formula	symmetry	system	method	remark	result
gaseous FeH⁻	-	quintet, anion of: iron monohydride	ωB97X-D3(BJ)	-	Hirshfeld charge on the Fe atom -0.73 e; Hirshfeld charge on the H atom -0.27 e; Hirshfeld spin population on the Fe atom 3.92; Hirshfeld spin population on the H atom 0.08
amorphous InGaZnO_x (In/Ga/Zn molar ratio 1/1/4)	-	Zn atom (neighbours O at 1.94, 1.95, 1.96 and 2.01 Å; nearest metal Zn at 2.95 Å), defect-free, melt-quenched sample 2	HSE06 ΔSCF on r2SCAN geometries	not checked against measurements; a learned potential made the glass	core-level Zn 2p binding-energy shift (relative to its element's mean in the defect-free film) -0.17 eV
single Ga atom on suspended h-BN monolayer with a tetravacancy centred on one N whose 6 edge atoms are each terminated by one H	-	at the top of the penetration barrier	r2SCAN+rVV10	-	deformation energy of the sheet 0.63 eV
α-cristobalite SiO2(101) with 4.9 Si-H per nm²	-	reaction Si-H* + aniline → Si-NHPh* + H2, 1.63 nm² cell	r2SCAN+rVV10	-	H-H distance at the transition state (a bond that the reaction forms) 1.11 Å; N-Si distance at the transition state (a bond that the reaction forms) 1.89 Å; Si-H distance at the transition state (a bond that the reaction breaks) 1.79 Å; N-H distance at the transition state (a bond that the reaction breaks) 1.22 Å; lower bound on the transition state's imaginary frequency 1318 cm-1; zero-point correction to the transition-state energy (relative to the separated reactants) -0.10 eV
TiC	Fm-3m	W on Ti's site, rich limits set by the pure elements or spontaneous vacancies, ignoring other compounds	PBEsol on r2SCAN geometries	not checked against measurements	solution energy (Ti-rich, W from bulk W) -0.42 eV; solution energy (C-rich, W from bulk W) -1.09 eV
interstitial Rh in amorphous Hf<sub>41</sub>Si<sub>11</sub>N<sub>48</sub>	-	geometry-optimized from the largest cavities, site average	PBEsol on r2SCAN geometries	not checked against measurements; a learned potential made the glass	solution energy (against bulk Rh) -0.69 eV
H-covered 4H-SiC(0001)	-	neutral O atom on C's site, 0.98 nm² cell	RPBE//r2SCAN+rVV10	r2SCAN+rVV10 missed its lab check; includes a rearrangement of the surface	segregation energy from the sixth atomic layer to the second atomic layer (negative if favourable) -0.70 eV; segregation energy from the sixth atomic layer to the fourth atomic layer (negative if favourable) -0.12 eV
hydrogenated amorphous SiCN with 39 atomic percent hydrogen (simulated as Si<sub>36</sub>N<sub>22</sub>C<sub>28</sub>H<sub>54</sub>)	-	reaction Si-C + HF → Si-F + H-C of one molecule with one Si-C bond, site: one bond selected for low TS energy, length: 1.87 Å, attacked Si neighbours: 4 C, leaving C neighbours: 1 H + 3 Si, angles to the bond at C: 85°, 104°, 123°	PBE0-D3(BJ) on r2SCAN+rVV10 geometries	not checked against measurements; the glass is a bond-switching model	energy of the molecule beside the bond before it reacts (relative to the free gas and the empty glass) -0.51 eV
electron-impact ion-pair formation from gas-phase TiClBr<sub>3</sub> giving TiClBr<sub>2</sub>⁺ and Br⁻	-	-	ωB97M-V//ωB97X-D3(BJ)	not checked against measurements	thermochemical threshold energy at 0 K 8.63 eV
the gas-phase ligand exchange Al(CH3)2Cl + Si2H6 → AlH(CH3)Cl + CH3SiH2SiH3	-	-	transition-state theory with Eckart tunneling on ωB97M-V//ωB97X-D3(BJ)	not checked against measurements	log10 of the reaction probability per collision (100 °C, high-pressure limit) -19.8; log10 of the reaction probability per collision (200 °C, high-pressure limit) -16.9; log10 of the reaction probability per collision (300 °C, high-pressure limit) -15.0; log10 of the reaction probability per collision (400 °C, high-pressure limit) -13.6
Ni segregant at the Ti-terminated Cu(111)/TiN(111) coincidence interface	-	solute replacing the most compressed Cu atom, one per 0.66 nm², 4:3 surface-cell coincidence, 30° rotation, strain on TiN -2.4% and -2.4%	r²SCAN	not checked against measurements; an idealized interface, with no sites tried inside the TiN	segregation energy from a substitutional site in bulk Cu (negative if bound) -0.01 eV
silicon	-	Cr<sub>i</sub>–B<sub>Si</sub> pair, charge 0, spin 5/2, about C3v symmetry, nucleus: Si with 4 Si at 2.34 to 2.36 Å, 4.81 Å from the atom with the most spin, mean of 3 alike	PBEsol on HSE06 geometries	-	net spin on the atom (in its Voronoi cell) 0.029 electrons
gas-phase reaction Sn(acac)2 + H2O → Sn(OH)(acac) + Hacac	-	acac: acetylacetonato	transition-state theory on PBE0-D3(BJ)	not checked against measurements; the barrier from the reactants' complex may be much higher	log10 of the rate per molecule in s⁻¹ under 100 Pa of the co-reactant (200 °C) -4.0; log10 of the rate per molecule in s⁻¹ under 100 Pa of the co-reactant (300 °C) -2.9; log10 of the rate per molecule in s⁻¹ under 100 Pa of the co-reactant (400 °C) -2.1
hafnon (hafnium silicate)	-	V<sub>O</sub>–V<sub>O</sub> pair, charge -3, spin 1/2, about C1 symmetry, nucleus: Hf with 6 O at 2.11 to 2.68 Å and 1 Hf at 3.06 Å, 3.06 Å from the atom with the most spin	PBEsol on HSE06 geometries	-	net spin on the atom (in its Voronoi cell) 0.197 electrons
dissociative electron attachment to gas-phase SiFI yielding SiI⁻ + F	-	-	B2GP-PLYP-D3(BJ)//ωB97X-D3(BJ)	not checked against measurements	thermochemical threshold energy at 0 K 4.63 eV
4H-SiC	P63mc	Sr on Si's site, 4H polytype, quasi-cubic (k) Si site, charge -2, no free-carrier scattering, 1e20 defects/cm³, averaged over directions	r2SCAN + T-matrix and Boltzmann transport	this method missed its lab check on dopants that give free carriers; the defect's scattering is probably a little low; may not be converged in the phonon mesh	lattice thermal conductivity at 300 K (free paths limited by boundaries to 20 nm) 24.2 W/(m K); lattice thermal conductivity at 300 K (free paths limited by boundaries to 100 nm) 49.6 W/(m K); lattice thermal conductivity at 300 K (free paths limited by boundaries to 1000 nm) 77.2 W/(m K)
MoO<sub>2</sub>(ads) on O-precovered Mo(110) with an O areal density of 10.7 × 10^14 cm⁻²	-	surface cell area 1.12 nm²	rev-vdW-DF2	the layer rearranges into a higher form than its reference, and a lower one may exist; the layer has a lower arrangement that the search missed	net Bader charge on the adsorbate -0.62 e; work function change on adsorption 0.47 eV; highest harmonic wavenumber of the adsorbate 965 cm-1
H diffusing outward at the Rh(100) surface	-	θ_H = 1.7 atoms/nm², lowest minimum 2.15–4.3 Å deep → lowest subsurface minimum ≤ 2.15 Å deep, tunneling excluded	BEEF-vdW + harmonic transition-state theory on rescaled rev-vdW-DF2 geometries and vibrations	-	log10 of the rate constant in s⁻¹ (200 °C) 7.6; log10 of the rate constant in s⁻¹ (300 °C) 8.5; log10 of the rate constant in s⁻¹ (400 °C) 9.1
SiH<sub>2</sub>Cl* dissociation to SiH<sub>2</sub>* + Cl* over the hexagonal MoSi<sub>2</sub>(10-11) surface with Si termination	-	-	harmonic transition-state theory on rev-vdW-DF2	this method missed its lab check on barriers; the path may rise further; only an estimate, as no saddle converged	log10 of the backward rate constant in s⁻¹ (300 °C, per site at unit coverages) 7.4
amorphous In-Ga oxide (In:Ga = 1:2)	-	In atom (neighbours O at 2.07, 2.09, 2.11, 2.18 and 2.25 Å; nearest metal Ga at 3.08 Å; 4.05 Å from the defect) at an O vacancy (charge +1; the missing O was bonded to 1 In and 3 Ga; nearest metals In at 2.0 Å, Ga at 2.1 Å, Ga at 2.2 Å, Ga at 2.4 Å and Ga at 3.1 Å)	r²SCAN	a learned potential made the glass; this form is never the stable one in HSE06	net s spin on the atom (in its PAW sphere) 0.002 electrons; net p spin on the atom (in its PAW sphere) 0.000 electrons; net d spin on the atom (in its PAW sphere) 0.000 electrons
isolated neutral B–Ag atom pair	-	most stable electronic state found, E = 0 for the dissociated atoms	scalar-relativistic LDA	not checked against measurements	interaction energy (0.9 Å apart) 55.52 eV; interaction energy (1 Å apart) 32.46 eV; interaction energy (1.1 Å apart) 18.87 eV; interaction energy (1.2 Å apart) 10.57 eV; interaction energy (1.3 Å apart) 5.338 eV; interaction energy (1.4 Å apart) 1.993 eV
vacancy-compensated Dy-doped Pca2₁ ZrO<sub>2</sub>, Dy on 6.25% of cation sites and vacancies on 1.56% of O sites	-	fully relaxed, one Zr<sub>30</sub>Dy<sub>2</sub>O<sub>63</sub> SQS, uniform shift-across (SA) switching path through Pbcm, O passing through the cation planes	GGA-PBEsol	the same calculation in r2SCAN+rVV10 missed its lab check; real films switch at far lower fields	intrinsic coercive field from the path's steepest slope (forward) 15.5 MV/cm; intrinsic coercive field from the path's steepest slope (backward) 14.6 MV/cm
the gas-phase dissociative electron attachment e⁻ + InH2(NH2) → InH2 + NH2⁻	-	-	r2SCAN-D4//ωB97X-D3(BJ)	not checked against measurements	thermochemical threshold energy at 0 K 2.54 eV
amorphous InGaZnO<sub>4</sub> quenched at 3 K/ps	-	O atom (of a hydroxyl; neighbours Zn at 1.97 Å (which has 4 O), Zn at 1.99 Å (5 O); H at 0.972 Å; 0.97 Å from the defect) at interstitial H (charge +1; as a hydroxyl; nearest metals Zn at 2.4 Å, Zn at 2.5 Å, In at 2.7 Å, Ga at 2.7 Å and Zn at 2.8 Å)	r2SCAN with a full core hole	such values missed their lab check; a learned potential made the glass; includes a lasting rearrangement of the glass	shift of the onset of the O K-edge absorption (relative to the same atom without the defect) 2.05 eV; shift of the centroid of the O K-edge absorption (relative to the same atom without the defect) 0.89 eV
reaction in which H<sub>2</sub>PO<sub>4</sub>⁻ helps water split the Si–N bond of the silicon nitride model fragment Si(NHSiH<sub>3</sub>)<sub>3</sub>-NH<sub>2</sub> in an aqueous medium	-	with 3 extra explicit water molecules and 1 M etchant, via an associative route	ωB97M-V/SMD//B3LYP-D4	this method missed its lab check; in ωB97M-V/SMD it lies below a neighboring minimum, so is no barrier from that side	Gibbs energy of the second transition state relative to the separated reactants (Si-N breaks, 25 °C) 6.3 kJ/mol
Cu2O(100) with 5.6 bridging OH per nm² (a model of copper's native oxide)	-	reaction Ru(EtCp)(NC4H4) → Ru(NC4H4)* + EtCp* (Ru(EtCp)(NC4H4) = (ethylcyclopentadienyl)(pyrrolyl)ruthenium), 1.43 nm² cell, gas at 10 Pa	transition-state theory on rev-vdW-DF2//r2SCAN+rVV10	this method missed its lab check on sticking probabilities; the product can fall back, so it assumes a further step that takes 1 s; with estimated vibrations	log10 of the net rate per site in s⁻¹, ignoring competing reactions (150 °C) -32.3; log10 of the net rate per site in s⁻¹, ignoring competing reactions (250 °C) -28.3; log10 of the net rate per site in s⁻¹, ignoring competing reactions (350 °C) -26.1; log10 of the net rate per site in s⁻¹, ignoring competing reactions (450 °C) -24.5
gas-phase reaction WF5(SMe) → WF5 + SMe	-	-	a collision-limit estimate on ωB97M-V//PBE0-D3(BJ)	not checked against measurements	log10 of an upper bound on the high-pressure rate constant in s⁻¹ (200 °C) -3.5; log10 of an upper bound on the high-pressure rate constant in s⁻¹ (300 °C) 0.5; log10 of an upper bound on the high-pressure rate constant in s⁻¹ (400 °C) 3.3
thermal ALD of Mo3Si on Si-terminated Mo3Si(110) from Mo(N(CH3)2)4, then SiH4	-	doses: 10 Pa for 2 s then 100 Pa for 10 s, with 5 s purges	a mean-field microkinetic model on rev-vdW-DF2 (worse than guessing on published processes)	this model missed its lab check; growth from the precursor alone may be false; the model has no sink for the precursor's carbon, so any that stays limits growth; saturation is unsure, as dense layers rebuild the surface; self-limited growth, off the film's composition, with solid C favoured; the precursor alone deposits more if its residues can form a compound; growth that counts as self-limited may still rise with the dose	net Mo growth per cycle (300 °C) 1.1 atoms/nm²; net Si growth per cycle (300 °C) 2.2 atoms/nm²; net Mo growth per cycle (400 °C) 1.4 atoms/nm²; net Si growth per cycle (400 °C) 2.9 atoms/nm²
rhodium aluminide	Pm-3m, #221	glide on (110) with slip vector 1/2[1-11], in-plane biaxial strain of +2% (positive = tensile)	RPBE on r2SCAN geometries	not checked against measurements	fault energy after the whole slip (relaxed only along the normal) 1248 mJ/m²
H interstitial near the Al<sub>2</sub>O<sub>3</sub>/Al<sub>0.25</sub>Ga<sub>0.75</sub>N(0001) interface	-	1.2 Å into amorphous Al<sub>2</sub>O<sub>3</sub> from interface 1, Ga face (0001) of Al<sub>0.25</sub>Ga<sub>0.75</sub>N against Al<sub>2</sub>O<sub>3</sub>, bonded to 1 O at charge +1 and to 1 Al at charge -1	r²SCAN	one site in one model; its depth differs with its charge; the same calculation in HSE06 missed its lab check	transition level above valence band of Al0.25Ga0.75N (+1/-1) 2.75 eV
silicon–carbon bond scission by the OH⁻ ion in water for SiC or SiCO modeled as the cluster Si(OH)<sub>3</sub>-CH<sub>2</sub>SiH<sub>3</sub>	-	no further explicit waters, etchant at 1 mol/L, associative path	PBE0-D3(BJ)/SMD//B3LYP-D4	this method missed its lab check; with so few waters the separated reactants lie too high, so the etchant seems too reactive	Gibbs energy barrier at 25 °C (largest rise from the reactants or any minimum reached first) 86.0 kJ/mol; log10 of the Eyring rate per bond in s⁻¹ (25 °C, 1 mol/L of etchant) -2.3
gaseous SeMe(SH)	-	name: methyl(sulfanyl)selenium	ωB97X-D3(BJ)	-	Se-C distance 1.942 Å; Se-S distance 2.177 Å; C-Se-S angle 100 degrees